{"formula": "Rb2CuScF6", "sg": "Fm-3m", "xc": "HSE06", "calculated minimum direct band gap [eV]": 3.98}
{"formula": "Li3TlP2", "sg": "I-42d", "xc": "HSE06", "calculated minimum direct band gap [eV]": 1.36}
{"formula": "Sr3LaCrTc3O12", "sg": "P1", "xc": "r2SCAN", "calculated minimum direct band gap [eV]": 1.31}
{"formula": "CsCoO2", "sg": "Cmce", "xc": "r2SCAN", "calculated minimum direct band gap [eV]": 0.49}